First-principles data

HSE06 hybrid DFT predicts that a (001) slab of CaNi4Si6 in I-42m (8.4 Å slab) (remark: doubtful: it includes the strain energy of another functional's geometry) has a surface energy of 1.11 J/m2.

r2SCAN+SOC predicts that the (100) surface of TaMo in P4/nmm (4.8 Å film) (remark: doubtful: it includes the strain energy of another functional's geometry) has a surface energy of 3.44 J/m2.